{"compound": "Al2 Ni1 Y1", "space_group": "Cmcm", "method": "DFT (PBEsol)", "average vacancy-set energy [eV]": 2.15}
{"compound": "Al1 O4 Sr2", "space_group": "I4/mmm", "method": "DFT (r2SCAN)", "remark": "with most of the surface rearranged", "elongation of the Wulff shape": 1, "flatness of the Wulff construction": 1.28, "fraction of the Wulff shape covered by the predominant {hkl} family [%]": 35, "surface energy weighted by Wulff facet area fractions [J/m²]": 0.88, "energy of formation for a particle 5 nanometres in size [eV per atom]": -2.821, "sphericity of the Wulff shape": 0.91}